Simulation summary

formula & case & functional & remark & Zn 2p3/2 relative binding energy (substrate line set to zero) [eV] \\
\hline
hydroxyl-terminated wurtzite ZnO(0001) with bridging OH at a surface density of 5.6 nm⁻² & surface Zn atom (bonded to 3 O, and to N of the adsorbate; 1.3 Å below the adsorbate-free surface's top heavy atom) beside intact adsorbed trisilylamine, adsorbate coverage of 0.92 per nm² & PBEsol ΔSCF on r2SCAN+rVV10 geometries & its lab check passed, but had no case like this; the slab has an unscreened polarization field; the slab's own field lowers the top's lines by roughly 0.2 eV against the substrate's; at best metastable, as a reacted form is lower; a bond of the surface opens & 0.39 \\